Relaxed structures from a DFT study of interstitial B inside the layer in free-standing monolayer 1T-PtSe2

They can include metastable forms and reference structures, such as a clean host or a free molecule. Learned potentials proposed many of the starting structures, and made any amorphous part.

A slab (BPt25Se50, charge +2, net moment 1 μB), relaxed in r2SCAN+rVV10:
76
Lattice="18.4222 0 0 -9.2111 15.9541 0 0 0 19" pbc="T T F"
Se 2.202 1.084 7.965
Se 16.213 1.09 7.958
Se 9.214 13.731 7.989
Pt -0.005 0.177 8.156
Se -0.001 4.185 8.189
Se 5.561 1.036 8.34
Se 12.861 1.037 8.34
Se 3.692 4.237 8.261
Se 14.729 4.238 8.259
Se 7.378 4.256 8.3
Se 11.043 4.256 8.298
Se -1.838 7.438 8.271
Se 1.84 7.437 8.271
Se 5.514 7.47 8.296
Se 9.211 7.471 8.273
Se 12.909 7.47 8.294
Se 0.001 10.637 8.334
Se -3.672 10.661 8.315
Se 3.674 10.661 8.315
Se 7.363 10.697 8.258
Se 11.061 10.696 8.257
Se -5.501 13.863 8.284
Se 5.503 13.865 8.285
Se 9.211 1.037 8.375
Se -1.832 13.824 8.377
Se 1.833 13.824 8.378
Pt 1.854 3.098 9.51
Pt 16.567 3.1 9.511
Pt -7.414 12.849 9.54
Pt 7.417 12.851 9.54
Pt 3.687 0.016 9.633
Pt 14.734 0.018 9.634
Pt 5.535 3.193 9.62
Pt 9.211 3.197 9.649
Pt 12.886 3.194 9.618
Pt 0 6.319 9.553
Pt 3.68 6.362 9.598
Pt 7.371 6.401 9.607
Pt 11.052 6.401 9.606
Pt 14.743 6.363 9.597
Pt -5.537 9.605 9.613
Pt -1.844 9.551 9.63
Pt 1.846 9.551 9.63
Pt 5.539 9.606 9.613
Pt 9.212 9.614 9.577
Pt 0 12.744 9.694
Pt -3.697 12.772 9.664
Pt 3.698 12.773 9.663
Pt -1.841 15.945 9.708
Pt 1.841 15.945 9.708
B -0.001 0.025 10.246
Se 0 1.991 10.883
Se 3.677 2.139 10.936
Se 14.744 2.142 10.937
Se -1.828 5.215 10.864
Se 1.828 5.214 10.864
Se 5.531 5.323 10.931
Se 9.212 5.345 10.936
Se 12.891 5.324 10.929
Se 0.001 8.429 10.922
Se -3.705 8.489 10.93
Se 3.706 8.489 10.93
Se 7.391 8.539 10.917
Se 11.033 8.538 10.916
Se -5.607 11.75 10.924
Se 5.61 11.752 10.923
Se 9.212 11.759 10.884
Se -7.495 14.979 10.929
Se 7.496 14.981 10.928
Se 7.364 2.151 10.988
Se 11.059 2.151 10.988
Se -1.867 11.666 10.988
Se 1.868 11.666 10.988
Se -3.724 14.886 11.019
Se 0 14.868 11.042
Se 3.726 14.887 11.018

A slab (BPt25Se50, net moment 1 μB), relaxed in r2SCAN+rVV10:
76
Lattice="18.4222 0 0 -9.2111 15.9541 0 0 0 19" pbc="T T F"
Pt 0 0.184 8.048
Se 2.208 1.151 7.963
Se 16.215 1.154 7.961
Se 9.215 13.667 7.992
Se 0.001 4.205 8.212
Se 5.58 1.037 8.336
Se 12.845 1.038 8.336
Se 3.701 4.254 8.277
Se 7.385 4.254 8.318
Se 11.04 4.254 8.318
Se 14.723 4.254 8.278
Se -1.846 7.437 8.283
Se 1.848 7.437 8.282
Se 5.522 7.458 8.308
Se 9.213 7.455 8.292
Se 12.903 7.458 8.308
Se -3.679 10.647 8.309
Se 0.001 10.64 8.321
Se 3.682 10.647 8.308
Se 7.358 10.666 8.267
Se 11.068 10.666 8.268
Se -5.504 13.848 8.264
Se 5.507 13.849 8.263
Se 9.213 1.043 8.383
Se -1.83 13.832 8.363
Se 1.832 13.833 8.362
Pt 1.853 3.123 9.519
Pt 16.571 3.124 9.519
Pt -7.406 12.829 9.527
Pt 7.409 12.829 9.525
Pt 3.687 0.01 9.588
Pt 14.738 0.011 9.589
Pt 5.537 3.189 9.625
Pt 12.888 3.189 9.625
Pt 0.002 6.341 9.572
Pt 3.683 6.368 9.614
Pt 7.372 6.395 9.625
Pt 11.053 6.395 9.626
Pt 14.742 6.368 9.615
Pt -5.535 9.597 9.62
Pt -1.843 9.559 9.626
Pt 1.846 9.559 9.626
Pt 5.538 9.597 9.618
Pt 9.213 9.603 9.586
Pt -3.695 12.768 9.639
Pt 3.698 12.769 9.638
Pt 9.212 3.194 9.666
Pt 0.002 12.75 9.678
Pt -1.839 15.944 9.705
Pt 1.842 15.944 9.705
B 0.001 0.041 10.095
Se 0.001 1.992 10.837
Se -7.502 14.989 10.843
Se 7.506 14.99 10.842
Se 3.671 2.125 10.909
Se 14.754 2.126 10.91
Se -1.818 5.246 10.893
Se 1.821 5.245 10.892
Se 5.527 5.32 10.943
Se 12.898 5.32 10.944
Se -3.69 8.502 10.945
Se 0.002 8.458 10.926
Se 3.693 8.502 10.944
Se 7.385 8.537 10.929
Se 11.039 8.537 10.93
Se -5.582 11.751 10.926
Se 5.586 11.752 10.924
Se 9.212 11.757 10.866
Se 7.361 2.142 10.994
Se 11.064 2.142 10.994
Se 9.212 5.341 10.958
Se -1.862 11.678 10.972
Se 1.865 11.678 10.972
Se -3.73 14.875 10.998
Se 0.001 14.862 11.039
Se 3.733 14.875 10.998

A slab (BPt25Se50, charge +1), relaxed in r2SCAN+rVV10:
76
Lattice="18.4222 0 0 -9.2111 15.9541 0 0 0 19" pbc="T T F"
Se 16.175 1.084 7.948
Se 2.233 1.074 7.962
Se 9.217 13.78 7.981
Pt -0.01 0.248 8.136
Se 0 4.189 8.165
Se 3.7 4.227 8.236
Se 14.721 4.229 8.235
Se -1.841 7.436 8.24
Se 1.841 7.436 8.24
Se 9.211 7.469 8.24
Se 7.361 10.704 8.216
Se 11.063 10.703 8.216
Se 5.589 1.024 8.34
Se 12.831 1.025 8.339
Se 7.383 4.248 8.285
Se 11.037 4.249 8.284
Se 5.519 7.464 8.257
Se 12.904 7.464 8.257
Se 0.001 10.642 8.313
Se -3.668 10.659 8.282
Se 3.669 10.661 8.282
Se -5.483 13.863 8.258
Se 5.486 13.867 8.257
Se 9.211 1.033 8.384
Se -1.823 13.828 8.375
Se 1.824 13.829 8.375
Pt 1.854 3.099 9.484
Pt 16.567 3.101 9.483
Pt 0 6.326 9.526
Pt 9.212 9.623 9.531
Pt -7.408 12.863 9.496
Pt 7.411 12.865 9.494
Pt 3.706 0.007 9.613
Pt 14.714 0.011 9.612
Pt 5.541 3.189 9.603
Pt 9.211 3.198 9.643
Pt 12.88 3.19 9.602
Pt 3.683 6.361 9.561
Pt 7.372 6.403 9.576
Pt 11.049 6.404 9.576
Pt 14.739 6.361 9.561
Pt -5.54 9.606 9.568
Pt -1.845 9.551 9.6
Pt 1.846 9.551 9.601
Pt 5.542 9.607 9.567
Pt -3.691 12.766 9.639
Pt 3.693 12.768 9.638
Pt 0.001 12.742 9.688
Pt -1.833 15.941 9.715
Pt 1.832 15.942 9.716
B -0.001 0.039 10.207
Se -1.83 5.223 10.834
Se 1.83 5.224 10.834
Se 9.211 11.775 10.825
Se -0.001 2.002 10.856
Se 3.676 2.138 10.906
Se 14.745 2.141 10.906
Se 5.53 5.329 10.899
Se 12.891 5.33 10.899
Se 9.211 5.357 10.914
Se 0.001 8.435 10.892
Se -3.709 8.49 10.892
Se 3.711 8.491 10.891
Se 7.392 8.549 10.872
Se 11.03 8.548 10.873
Se -5.608 11.748 10.885
Se 5.612 11.751 10.882
Se -7.489 14.986 10.89
Se 7.489 14.988 10.888
Se 7.363 2.156 10.985
Se 11.059 2.157 10.985
Se -1.868 11.658 10.969
Se 1.871 11.66 10.968
Se -3.723 14.871 11.014
Se 3.725 14.873 11.013
Se 0 14.858 11.052

A slab (BPt25Se50, charge +1, net moment 2 μB), relaxed in r2SCAN+rVV10:
76
Lattice="18.4222 0 0 -9.2111 15.9541 0 0 0 19" pbc="T T F"
Se 2.095 1.21 7.998
Se 16.33 1.209 7.997
Se 9.212 13.536 7.999
Pt 0.002 0 8.126
Se 5.532 1.051 8.319
Se 12.892 1.051 8.318
Se 0.001 4.241 8.28
Se 3.676 4.267 8.319
Se 7.371 4.257 8.328
Se 11.052 4.257 8.327
Se 14.748 4.267 8.318
Se 9.212 7.445 8.329
Se 7.355 10.64 8.32
Se 11.068 10.64 8.32
Se -5.539 13.836 8.281
Se 5.541 13.835 8.28
Se 9.212 1.044 8.357
Se -1.836 7.448 8.352
Se 1.839 7.448 8.352
Se 5.51 7.457 8.358
Se 12.914 7.457 8.357
Se -3.681 10.641 8.353
Se 0.001 10.637 8.363
Se 3.682 10.641 8.352
Se -1.843 13.823 8.352
Se 1.844 13.823 8.352
Pt 3.639 0.023 9.583
Pt 14.785 0.023 9.582
Pt 1.839 3.141 9.582
Pt 16.585 3.141 9.581
Pt 5.523 3.19 9.637
Pt 12.901 3.19 9.636
Pt 9.212 9.578 9.638
Pt 7.411 12.793 9.583
Pt 11.012 12.793 9.583
Pt 9.212 3.189 9.658
Pt -3.674 6.372 9.672
Pt 0.001 6.357 9.653
Pt 3.676 6.372 9.673
Pt 7.367 6.384 9.659
Pt 11.057 6.384 9.658
Pt -5.53 9.587 9.673
Pt -1.843 9.573 9.681
Pt 1.845 9.573 9.682
Pt 5.532 9.587 9.673
Pt -3.706 12.777 9.654
Pt 0.001 12.767 9.681
Pt 3.708 12.778 9.654
Pt -1.855 15.952 9.673
Pt 1.857 15.952 9.672
B 0.001 0.001 10.202
Se 0.001 1.976 10.903
Se 3.668 2.119 10.938
Se 14.756 2.119 10.937
Se 9.212 11.721 10.939
Se -7.501 14.969 10.905
Se 7.502 14.969 10.904
Se 7.358 2.137 10.979
Se 11.067 2.137 10.978
Se -1.823 5.249 10.965
Se 1.825 5.249 10.966
Se 5.528 5.305 10.979
Se 9.212 5.319 10.975
Se 12.896 5.305 10.978
Se -3.689 8.506 11.002
Se 0.001 8.483 10.995
Se 3.691 8.507 11.003
Se 7.383 8.516 10.98
Se 11.041 8.516 10.979
Se -1.864 11.714 10.995
Se 1.866 11.714 10.995
Se -5.578 11.752 10.967
Se 5.579 11.752 10.966
Se -3.754 14.912 10.966
Se 0.001 14.899 11.002
Se 3.755 14.912 10.965

A slab (BPt25Se50, charge +1, net moment 2 μB), relaxed in HSE06:
76
Lattice="18.4601 0 0 -9.23 15.9869 0 0 0 19" pbc="T T F"
Se 2.102 1.213 8.015
Se 16.357 1.214 8.015
Se 9.231 13.56 8.016
Pt -0.001 0.001 8.115
Se 5.542 1.051 8.343
Se 12.919 1.051 8.343
Se 0 4.253 8.306
Se 3.681 4.273 8.343
Se 14.779 4.273 8.343
Se 7.37 10.664 8.342
Se 11.091 10.663 8.343
Se -5.546 13.86 8.305
Se 5.546 13.861 8.305
Se 9.231 1.044 8.383
Se 7.386 4.264 8.35
Se 11.075 4.264 8.351
Se -1.84 7.463 8.381
Se 1.841 7.463 8.381
Se 5.519 7.472 8.382
Se 9.23 7.459 8.35
Se 12.941 7.472 8.382
Se -3.686 10.662 8.381
Se 0 10.658 8.396
Se 3.687 10.662 8.381
Se -1.846 13.849 8.381
Se 1.847 13.849 8.381
Pt 3.648 0.021 9.583
Pt 14.813 0.021 9.583
Pt 1.842 3.147 9.583
Pt 16.619 3.148 9.583
Pt 5.534 3.195 9.638
Pt 12.927 3.195 9.638
Pt 9.23 9.598 9.637
Pt 7.425 12.819 9.583
Pt 11.037 12.818 9.583
Pt 9.23 3.195 9.659
Pt -3.682 6.384 9.677
Pt 0 6.369 9.66
Pt 3.683 6.384 9.676
Pt 7.382 6.396 9.658
Pt 11.078 6.396 9.658
Pt -5.542 9.606 9.676
Pt -1.847 9.591 9.691
Pt 1.848 9.591 9.691
Pt 5.543 9.606 9.676
Pt -3.713 12.802 9.66
Pt 0 12.792 9.691
Pt 3.714 12.802 9.66
Pt -1.859 15.984 9.676
Pt 1.86 15.984 9.677
B 0 0.002 10.188
Se 0 1.972 10.881
Se 3.675 2.121 10.916
Se 14.786 2.121 10.916
Se -1.829 5.255 10.947
Se 1.83 5.254 10.947
Se 9.23 11.745 10.916
Se -5.593 11.776 10.947
Se 5.595 11.776 10.947
Se -3.765 14.944 10.947
Se 3.765 14.944 10.947
Se -7.52 15.001 10.881
Se 7.523 15.003 10.88
Se 7.372 2.141 10.958
Se 11.088 2.141 10.959
Se 5.541 5.314 10.958
Se 9.23 5.329 10.953
Se 12.92 5.314 10.958
Se -3.7 8.522 10.985
Se 0 8.499 10.983
Se 3.701 8.522 10.985
Se 7.399 8.533 10.958
Se 11.062 8.532 10.958
Se -1.869 11.737 10.983
Se 1.87 11.738 10.983
Se 0 14.931 10.985

A slab (BPt25Se50, charge +1), relaxed in HSE06:
76
Lattice="18.4601 0 0 -9.23 15.9869 0 0 0 19" pbc="T T F"
Se 2.256 1.066 7.969
Se 16.203 1.066 7.97
Se 9.227 13.833 7.989
Pt -0.001 0.269 8.141
Se 0 4.196 8.173
Se 3.709 4.23 8.245
Se 9.231 7.48 8.249
Se 7.376 10.728 8.227
Se 11.084 10.729 8.226
Se 14.752 4.229 8.251
Se 7.401 4.25 8.297
Se 11.062 4.25 8.3
Se -1.845 7.448 8.255
Se 1.845 7.449 8.253
Se 5.53 7.476 8.267
Se 12.932 7.475 8.269
Se -3.674 10.679 8.3
Se 0 10.661 8.334
Se 3.675 10.68 8.301
Se -5.49 13.889 8.28
Se 5.491 13.891 8.285
Se 5.596 1.017 8.36
Se 9.232 1.027 8.404
Se 12.865 1.017 8.366
Se -1.826 13.851 8.399
Se 1.828 13.852 8.401
Pt 1.862 3.101 9.465
Pt 16.6 3.101 9.47
Pt 0 6.334 9.516
Pt 3.692 6.369 9.549
Pt 9.23 9.64 9.518
Pt -7.424 12.889 9.488
Pt 7.423 12.888 9.491
Pt 3.717 0 9.617
Pt 14.744 0 9.623
Pt 5.554 3.191 9.594
Pt 9.231 3.2 9.637
Pt 12.908 3.191 9.599
Pt 7.389 6.412 9.563
Pt 11.073 6.412 9.564
Pt 14.769 6.369 9.553
Pt -5.553 9.622 9.557
Pt -1.849 9.565 9.597
Pt 1.85 9.565 9.596
Pt 5.553 9.622 9.557
Pt -3.698 12.787 9.639
Pt 3.699 12.787 9.642
Pt 0 12.763 9.691
Pt -1.836 15.969 9.715
Pt 1.837 15.969 9.719
B 0.001 0.021 10.208
Se 0.003 1.994 10.819
Se -1.832 5.224 10.801
Se 1.834 5.223 10.798
Se 7.41 8.561 10.837
Se 11.051 8.562 10.838
Se 9.231 11.795 10.791
Se 3.683 2.143 10.876
Se 14.779 2.144 10.882
Se 5.544 5.336 10.865
Se 12.917 5.337 10.869
Se 9.23 5.365 10.881
Se 0.001 8.444 10.864
Se -3.721 8.503 10.86
Se 3.722 8.501 10.859
Se -1.873 11.675 10.947
Se 1.873 11.674 10.948
Se -5.63 11.77 10.852
Se 5.629 11.768 10.854
Se -7.507 15.01 10.871
Se 7.507 15.007 10.876
Se 7.378 2.159 10.957
Se 11.081 2.159 10.961
Se -3.726 14.897 10.996
Se -0.001 14.885 11.031
Se 3.727 14.897 11.001

A slab (BPt25Se50, charge -1), relaxed in r2SCAN+rVV10:
76
Lattice="18.4222 0 0 -9.2111 15.9541 0 0 0 19" pbc="T T F"
Pt 0.004 0.002 8.013
Se 2.104 1.212 7.997
Se 16.325 1.212 7.998
Se 9.214 13.531 7.998
Se 5.545 1.053 8.329
Se 12.883 1.054 8.329
Se 0.003 4.233 8.278
Se 3.686 4.273 8.329
Se 7.378 4.258 8.348
Se 11.05 4.258 8.348
Se 14.741 4.273 8.329
Se -1.847 7.438 8.335
Se 1.852 7.438 8.335
Se 9.214 7.438 8.348
Se -3.691 10.633 8.335
Se 0.003 10.636 8.327
Se 3.697 10.633 8.335
Se 7.355 10.628 8.328
Se 11.073 10.628 8.329
Se -5.542 13.838 8.278
Se -1.842 13.837 8.335
Se 1.847 13.837 8.335
Se 5.547 13.838 8.278
Se 9.214 1.056 8.364
Se 5.522 7.449 8.364
Se 12.905 7.449 8.364
Pt 3.646 0.019 9.576
Pt 14.782 0.019 9.576
Pt 1.841 3.144 9.575
Pt 16.587 3.144 9.576
Pt 5.524 3.188 9.648
Pt 12.903 3.188 9.648
Pt 0.003 6.361 9.634
Pt 9.214 9.579 9.648
Pt -3.699 12.773 9.634
Pt 3.705 12.773 9.634
Pt 7.409 12.79 9.575
Pt 11.019 12.79 9.576
Pt 9.214 3.188 9.677
Pt -3.672 6.373 9.677
Pt 3.678 6.373 9.677
Pt 7.369 6.383 9.677
Pt 11.059 6.383 9.677
Pt -5.527 9.585 9.677
Pt -1.84 9.572 9.655
Pt 1.845 9.572 9.655
Pt 5.532 9.585 9.676
Pt 0.003 12.764 9.655
Pt -1.851 15.95 9.677
Pt 1.857 15.95 9.677
B 0.002 0 10.045
Se 0.003 1.963 10.842
Se -7.508 14.973 10.843
Se 7.513 14.973 10.842
Se 3.661 2.112 10.924
Se 14.766 2.112 10.924
Se 9.214 11.73 10.924
Se 7.358 2.126 10.991
Se 11.069 2.126 10.991
Se -1.805 5.277 10.975
Se 1.811 5.277 10.975
Se 5.522 5.307 10.991
Se 9.214 5.318 10.999
Se 12.906 5.307 10.991
Se -3.668 8.517 11.003
Se 0.003 8.492 10.968
Se 3.673 8.517 11.003
Se 7.377 8.521 10.991
Se 11.05 8.521 10.991
Se -1.854 11.708 10.968
Se 1.859 11.708 10.968
Se -5.542 11.75 10.975
Se 5.548 11.75 10.974
Se -3.734 14.881 10.976
Se 0.003 14.874 11.003
Se 3.739 14.881 10.975

A slab (BPt25Se50, charge -1, net moment 2 μB), relaxed in r2SCAN+rVV10:
76
Lattice="18.4222 0 0 -9.2111 15.9541 0 0 0 19" pbc="T T F"
Se 2.21 1.157 7.972
Se 16.212 1.155 7.973
Se 9.209 13.673 8.008
Pt -0.001 0.191 8.08
Se -0.007 4.198 8.206
Se 3.72 4.269 8.243
Se 7.355 10.648 8.242
Se 5.579 1.039 8.325
Se 12.841 1.038 8.331
Se 7.398 4.26 8.301
Se 11.021 4.265 8.294
Se 14.721 4.259 8.266
Se -1.847 7.438 8.27
Se 1.844 7.437 8.265
Se 9.213 7.443 8.277
Se 5.528 7.458 8.283
Se 12.901 7.461 8.291
Se -3.682 10.649 8.296
Se -0.002 10.642 8.304
Se 3.681 10.65 8.293
Se 11.066 10.667 8.258
Se -5.515 13.853 8.264
Se 5.51 13.857 8.263
Se 9.211 1.042 8.369
Se -1.834 13.834 8.351
Se 1.832 13.834 8.352
Pt 1.873 3.134 9.508
Pt 16.556 3.128 9.519
Pt 7.408 12.813 9.522
Pt 11.012 12.825 9.53
Pt 3.69 0.015 9.59
Pt 14.729 0.017 9.592
Pt 5.526 3.187 9.61
Pt 12.892 3.187 9.618
Pt 0.001 6.338 9.559
Pt 3.681 6.37 9.594
Pt 7.37 6.396 9.61
Pt 11.056 6.393 9.612
Pt 14.741 6.37 9.603
Pt -5.537 9.599 9.608
Pt -1.845 9.561 9.611
Pt 1.844 9.56 9.607
Pt 5.536 9.597 9.602
Pt 9.209 9.611 9.574
Pt -3.698 12.77 9.63
Pt 3.699 12.769 9.628
Pt 9.217 3.192 9.651
Pt -0.001 12.751 9.663
Pt -1.842 15.945 9.694
Pt 1.84 15.943 9.698
B -0.006 0.039 10.142
Se -0.006 1.992 10.844
Se 3.67 2.121 10.917
Se 14.769 2.116 10.928
Se -1.818 5.248 10.883
Se 1.823 5.245 10.874
Se 5.522 5.32 10.92
Se 9.214 5.34 10.938
Se 12.899 5.322 10.93
Se -3.691 8.506 10.932
Se 0.001 8.461 10.908
Se 3.69 8.503 10.926
Se 7.382 8.539 10.91
Se 11.04 8.535 10.915
Se -5.579 11.749 10.92
Se 5.582 11.748 10.914
Se 9.213 11.761 10.874
Se -7.509 14.992 10.859
Se 7.502 14.994 10.855
Se 7.363 2.143 10.979
Se 11.06 2.14 10.985
Se -1.86 11.678 10.96
Se 1.861 11.677 10.957
Se -3.728 14.874 10.993
Se -0.003 14.859 11.028
Se 3.729 14.871 10.994

A slab (BPt25Se50, charge -1), relaxed in HSE06:
76
Lattice="18.4601 0 0 -9.23 15.9869 0 0 0 19" pbc="T T F"
Pt 0 0 8.009
Se 2.112 1.22 8.03
Se 16.349 1.22 8.029
Se 9.231 13.548 8.03
Se 0 4.243 8.311
Se -5.555 13.866 8.311
Se 5.556 13.866 8.311
Se 5.552 1.057 8.362
Se 9.23 1.059 8.398
Se 12.909 1.057 8.362
Se 3.691 4.28 8.362
Se 7.391 4.267 8.383
Se 11.069 4.268 8.383
Se 14.77 4.28 8.362
Se -1.854 7.454 8.368
Se 1.855 7.454 8.368
Se 5.532 7.464 8.398
Se 9.231 7.453 8.383
Se 12.929 7.464 8.398
Se -3.702 10.655 8.368
Se 0 10.658 8.359
Se 3.703 10.655 8.368
Se 7.37 10.652 8.362
Se 11.091 10.652 8.362
Se -1.848 13.866 8.368
Se 1.848 13.866 8.368
Pt 3.65 0.019 9.587
Pt 14.811 0.019 9.586
Pt 1.841 3.152 9.587
Pt 16.62 3.152 9.587
Pt 0 6.374 9.645
Pt -3.71 12.801 9.645
Pt 3.711 12.801 9.644
Pt 7.422 12.817 9.587
Pt 11.039 12.817 9.587
Pt 5.532 3.194 9.66
Pt 9.23 3.195 9.691
Pt 12.929 3.194 9.66
Pt -3.682 6.386 9.688
Pt 3.683 6.386 9.688
Pt 7.382 6.396 9.691
Pt 11.079 6.396 9.691
Pt -5.54 9.605 9.688
Pt -1.847 9.592 9.665
Pt 1.847 9.592 9.665
Pt 5.541 9.605 9.688
Pt 9.23 9.6 9.66
Pt 0 12.791 9.665
Pt -1.858 15.984 9.688
Pt 1.859 15.984 9.688
B 0 0.001 10.028
Se 0 1.961 10.827
Se -7.531 15.007 10.827
Se 7.532 15.007 10.826
Se 3.665 2.116 10.913
Se 14.796 2.116 10.912
Se 9.23 11.756 10.912
Se 7.37 2.131 10.981
Se 11.091 2.131 10.981
Se -1.813 5.288 10.963
Se 1.814 5.288 10.963
Se 5.53 5.318 10.982
Se 9.23 5.329 10.991
Se 12.931 5.317 10.982
Se -3.678 8.534 10.991
Se 0.001 8.511 10.956
Se 3.679 8.534 10.991
Se 7.391 8.54 10.981
Se 11.07 8.54 10.982
Se -1.859 11.732 10.955
Se 1.86 11.732 10.955
Se -5.557 11.773 10.963
Se 5.558 11.773 10.962
Se -3.744 14.914 10.963
Se 0.001 14.906 10.991
Se 3.745 14.914 10.962

A slab (BPt25Se50, charge -2, net moment 1 μB), relaxed in r2SCAN+rVV10:
76
Lattice="18.4222 0 0 -9.2111 15.9541 0 0 0 19" pbc="T T F"
Se 5.547 7.435 7.949
Se 5.497 1.068 8.02
Se 9.211 1.078 7.991
Se 3.652 4.186 8.012
Se 7.363 4.248 7.996
Se 11.064 4.25 8.011
Se -1.844 7.436 8.012
Se 1.835 7.433 7.978
Se 12.885 7.44 7.991
Se 9.215 7.456 7.996
Se -3.699 10.643 7.994
Se -0.009 10.642 7.993
Se 3.693 10.65 7.978
Se 7.413 10.699 8.012
Se 11.036 10.662 8.02
Se -1.855 13.838 7.994
Se 1.851 13.835 8.012
Se 12.923 1.07 8.06
Se 16.465 1.131 8.093
Se -0.023 4.234 8.091
Se 14.747 4.23 8.06
Se -5.56 13.847 8.078
Se 5.535 13.859 8.091
Se 1.684 0.956 8.258
Se 9.226 14.02 8.258
Pt 7.368 0.002 9.324
Pt 11.041 0.003 9.337
Pt 5.518 3.187 9.344
Pt 9.212 3.192 9.329
Pt -3.693 6.393 9.337
Pt 0.006 6.387 9.348
Pt 3.69 6.373 9.285
Pt 7.371 6.382 9.309
Pt 11.054 6.382 9.329
Pt -5.528 9.574 9.324
Pt -1.847 9.58 9.321
Pt 1.843 9.573 9.295
Pt 5.538 9.574 9.285
Pt 9.211 9.583 9.344
Pt -3.666 12.754 9.347
Pt -0.008 12.766 9.321
Pt 3.684 12.757 9.348
Pt 3.695 0.003 9.419
Pt 12.896 3.192 9.377
Pt -7.365 12.755 9.419
B -8.69 15.654 9.445
Pt -1.842 3.225 9.46
Pt 1.829 3.194 9.451
Pt 7.361 12.776 9.45
Pt 5.498 15.939 9.46
Se 5.526 5.333 10.635
Se 9.206 5.322 10.649
Se 0.022 8.524 10.645
Se 3.691 8.507 10.597
Se 7.356 8.504 10.635
Se 1.842 11.675 10.645
Se 3.723 2.132 10.735
Se 7.375 2.126 10.653
Se 11.035 2.122 10.672
Se 12.892 5.339 10.672
Se -1.857 5.404 10.71
Se 1.879 5.395 10.677
Se -3.688 8.528 10.653
Se 11.059 8.506 10.653
Se 5.479 11.631 10.677
Se -5.497 11.672 10.677
Se -1.817 11.687 10.666
Se 9.227 11.666 10.735
Se -3.645 14.881 10.677
Se -0.017 14.886 10.653
Se 3.604 14.863 10.71
Se 14.737 2.129 10.751
Se -7.279 14.84 10.8
Se 0.017 2.6 11.037
Se 6.969 14.642 11.037
Pt 17.9 0.303 11.051

A slab (BPt25Se50, charge -2, net moment 1 μB), relaxed in r2SCAN+rVV10:
76
Lattice="18.4222 0 0 -9.2111 15.9541 0 0 0 19" pbc="T T F"
Se 5.471 1.081 8.028
Se 9.216 1.08 8.005
Se 12.95 1.078 8.031
Se 3.667 4.2 8.034
Se 7.355 4.248 8.047
Se 11.069 4.247 8.044
Se 14.753 4.202 8.031
Se -1.841 7.437 8.015
Se 1.838 7.432 8.013
Se 5.543 7.438 8.013
Se 12.885 7.435 8.004
Se 9.211 7.462 8.047
Se -3.696 10.645 8.001
Se -0.003 10.639 8.013
Se 3.695 10.648 8.014
Se 7.408 10.681 8.034
Se 11.012 10.677 8.028
Se -1.856 13.834 8.001
Se 1.852 13.832 8.016
Se -0.005 4.216 8.065
Se -5.576 13.856 8.056
Se 5.558 13.852 8.067
Se 1.703 0.978 8.154
Se 16.727 0.98 8.154
Se 9.217 13.993 8.154
B 0.006 -0.001 8.937
Pt 7.36 0.004 9.325
Pt 11.067 0.006 9.332
Pt 3.684 6.371 9.333
Pt 14.741 6.369 9.331
Pt -1.855 9.574 9.325
Pt 1.852 9.568 9.325
Pt 5.537 9.581 9.334
Pt 12.889 9.58 9.325
Pt -3.691 12.769 9.343
Pt -0.007 12.775 9.325
Pt -1.802 3.166 9.426
Pt 1.805 3.176 9.429
Pt 5.507 3.182 9.376
Pt 9.214 3.188 9.357
Pt 12.915 3.181 9.377
Pt 0.005 6.368 9.352
Pt 7.37 6.383 9.361
Pt 11.058 6.382 9.357
Pt 9.21 9.596 9.376
Pt -7.368 12.809 9.423
Pt 3.7 12.768 9.353
Pt 7.365 12.805 9.43
Pt -5.565 15.932 9.422
Pt 5.569 15.934 9.426
Se -3.695 8.503 10.647
Se 0.003 8.519 10.648
Se 1.836 11.693 10.648
Se 0.001 14.904 10.648
Se 3.666 2.109 10.729
Se 7.368 2.119 10.674
Se 11.059 2.119 10.68
Se 14.767 2.112 10.731
Se -1.854 5.326 10.673
Se 1.862 5.339 10.684
Se 5.523 5.316 10.681
Se 9.214 5.318 10.686
Se 12.907 5.32 10.68
Se 3.688 8.508 10.654
Se 7.37 8.515 10.682
Se 11.062 8.516 10.674
Se -5.525 11.683 10.666
Se -1.828 11.693 10.655
Se 5.519 11.674 10.685
Se 9.219 11.727 10.73
Se -3.667 14.9 10.666
Se 3.672 14.898 10.674
Pt 0.005 0 10.979
Se 0.004 2.426 10.998
Se -7.107 14.741 10.999
Se 7.115 14.74 10.998
